First-principles data

amorphous InGaO_x (In/Ga = 3/1), O atom (bonded to 3 In and 1 Ga; 3.07 Å from the defect) at interstitial H (charge +1; as a hydroxyl; nearest metals In at 2.4 Å, Ga at 2.6 Å, In at 2.7 Å, In at 2.9 Å and Ga at 3.2 Å) by LAK on r2SCAN geometries (remark: such values missed their lab check; a learned potential made the glass) -> oxygen-17 quadrupolar coupling C_Q 0.98 MHz